DFT results

the reaction Ru(acac)2* + O* → Ru(CH3C(O)CHC(CH2)O)(acac)* + OH* on Ru(0001), acac: acetylacetonate / r2SCAN+rVV10//rev-vdW-DF2 (remark: the same calculation in rev-vdW-DF2 missed its lab check) / E_TS − E_IS, with the reactants adsorbed separately as the initial state: 1.26 eV
reaction Mo(N(CH3)2)* + H* → Mo* + HN(CH3)2* on Mo(110) / RPBE//rev-vdW-DF2 (remark: the saddle is only one stage's, and another may be higher; DFT didn't follow the whole path) / E_TS − E_IS, with the reactants adsorbed separately as the initial state: 1.19 eV